Simulation summary

Formula, Case, Method, Remark, Result
one added water molecule (whole or as two hydroxyls) in amorphous Ga-Zn oxide (Ga:Zn = 1:1), "at a site beside a void where it rests at charge 0 as two hydroxyls, with O bonded to Ga at 2.01 Å, Zn at 2.10 Å, Ga at 2.14 Å, and O bonded to Ga at 2.01 Å, Zn at 2.04 Å, Fermi level at the conduction band minimum, against water vapour", DFT-r2SCAN, "a learned potential made the glass; not checked against measurements, and a related check on crystals missed; without dispersion; one site in one model", formation energy in charge state 0 -0.59 eV
substitutional chlorine impurity (Cl_O) in amorphous In-Ga-Zn-O of composition In:Ga:Zn = 2:2:1, "O site, host d(O–In) = 2.21, 2.23, 2.29, 2.44 Å, EF = E_CBM, μ = ½E(Cl2) and ½E(O2)", HISS, a learned potential made the glass; not checked against measurements; one site in one model, formation energy in charge state +1 1.45 eV; formation energy in charge state -1 2.15 eV
NH adsorbed on Ru/Si-terminated CsCl-type RuSi(110), -, r²SCAN+rVV10//rev-vdW-DF2, the same calculation in rev-vdW-DF2 missed its lab check, formation energy w.r.t. NH3(g) + H2(g) -0.12 eV
Si vacancy near the interface of coherently strained Si0.5Ge0.5 on a Si(001) substrate, "2.0 Å into the Si from interface 1, at a site bonded to 4 Si, Fermi level at the VBM of Si0.5Ge0.5, against Si", HISS, one site in one model; a nearby site is lower; a lower state of another sort isn't counted; not checked against measurements, defect formation energy in charge state +2 5.21 eV; defect formation energy in charge state +1 4.84 eV; defect formation energy in charge state 0 4.79 eV; defect formation energy in charge state -1 5.16 eV
Mo(CH3C(O)CC(CH3)O)(acac) adsorbed on Mo(110), acac: acetylacetonate, r²SCAN+rVV10//rev-vdW-DF2, the same calculation in rev-vdW-DF2 missed its lab check, "formation energy ΔEf with respect to solid molybdenum and gaseous CH4, H2O and H2 6.41 eV"
one added water molecule (whole or as two hydroxyls) in amorphous In-Zn oxide (In:Zn = 1:1), "at a site beside a void where it rests at charge 0 as two hydroxyls, with O bonded to Zn at 1.98 Å, Zn at 2.08 Å, In at 2.32 Å, and O bonded to Zn at 2.03 Å, Zn at 2.03 Å, In at 2.24 Å, Fermi level at the conduction band minimum, against water vapour", DD-PBE0, "a learned potential made the glass; not checked against measurements, and a related check on crystals missed; without dispersion; one site in one model; includes a lasting rearrangement of the glass", formation energy in charge state 0 -1.51 eV
CH3CH adsorbed on Al-terminated γ-TiAl(110), -, r²SCAN+rVV10//rev-vdW-DF2, the same calculation in rev-vdW-DF2 missed its lab check; the slab's lower magnetic state isn't used, formation energy w.r.t. CH4(g) + H2(g) 1.41 eV
SiH2SiH2 on Co/Si-terminated CoSi2(110), -, r²SCAN+rVV10//rev-vdW-DF2, the same calculation in rev-vdW-DF2 missed its lab check, formation energy w.r.t. SiH4(g) + H2(g) -2.27 eV
an interstitial N2 molecule in amorphous In-Ga-Zn oxide (In:Ga:Zn = 4:1:1), "at a site beside a void where it rests at charge 0 as an N2 molecule, with N bonded to no metal, and N bonded to no metal, Fermi level at the conduction band minimum, against N2 gas", DD-PBE0, a learned potential made the glass; not checked against measurements; without dispersion; one site in one model, formation energy in charge state 0 0.81 eV
O interstitial in amorphous In-Ga-Zn-O (In:Ga:Zn = 5:1:6), "at a site where it rests at charge 0 as a peroxide ion, with O bonded to Ga at 1.88 Å, In at 2.37 Å, and O bonded to Zn at 2.01 Å, Zn at 2.12 Å, In at 2.36 Å, Fermi level at the conduction band minimum, against ½O2", DFT-HSE06, "a learned potential made the glass; not checked against measurements, and a related check on crystals missed; a single hole may be bound too weakly; one site in one model; includes a lasting rearrangement of the glass", formation energy in charge state -1 0.35 eV
CH3CH(CH3)CH2C(CH3)CH3/Ru(0001), -, RPBE//rev-vdW-DF2, the same calculation in rev-vdW-DF2 missed its lab check, formation energy w.r.t. CH4(g) + H2(g) 6.52 eV
Cu(vtms) adsorbed on Al-terminated θ-CuAl2(001), "vtms: vinyltrimethylsilane, SiC5H12", r²SCAN+rVV10//rev-vdW-DF2, the same calculation in rev-vdW-DF2 missed its lab check, "formation energy ΔEf with respect to solid copper and gaseous CH4, SiH4 and H2 2.53 eV"